According to PET-MAD-S 1.6 (machine-learned potential), Sc_W in WO₂ (Fm3̄m) (1 in 8) has an energy of substitution of -6.54 eV.

At the DFT (PBEsol) level, Li substituting for Pd in Pd2AuAl (P4/mmm) (1 in 16) shows a near-Fermi-level density of states (DOS, window half-width ≈ 0.4 eV) of 0.326 states/eV per atom.